Simulation summary

| Compound | Case | Functional | Remark | Result |
|---|---|---|---|---|
| polar Pca2₁ Hf0.5Zr0.5O2 with cation-site Nb and anion-site N fractions of 12.5% and 6.25% respectively | stress-free, one quasi-random Hf14Zr14Nb4O60N4 cell, single domain, axis 1 the long one and 3 along the polarization as counted from fluorite | r2SCAN+rVV10 | not checked against measurements | elastic constant C11 386 GPa; elastic constant C22 405 GPa; elastic constant C33 402 GPa; elastic constant C23 135 GPa; elastic constant C13 112 GPa; elastic constant C12 144 GPa |
| La-doped wurtzite GaN with La on 33.3% of cation sites | (0001) film at -3% biaxial strain, one quasi-random Ga32La16N48 cell, single domain | PBEsol | not checked against measurements | elastic constant C11 193 GPa; elastic constant C12 113 GPa; elastic constant C13 96 GPa; elastic constant C33 216 GPa; elastic constant C44 31 GPa |
| Sc-doped wurtzite GaN with Sc on 16.7% of cation sites | (0001) film at -3% biaxial strain, one quasi-random Ga40Sc8N48 cell, single domain | LDA | not checked against measurements | elastic constant C11 354 GPa; elastic constant C12 176 GPa; elastic constant C13 135 GPa; elastic constant C33 386 GPa; elastic constant C44 70 GPa |
| Ti-alloyed polar Pca2₁ ZrO2 with Ti on 12.5% of cation sites | (111) film at 0% biaxial strain, one quasi-random Zr28Ti4O64 cell, single domain, axis 1 the long one and 3 along the polarization as counted from fluorite | LDA | not checked against measurements | elastic constant C11 359 GPa; elastic constant C22 382 GPa; elastic constant C33 362 GPa; elastic constant C23 122 GPa; elastic constant C13 102 GPa; elastic constant C12 143 GPa |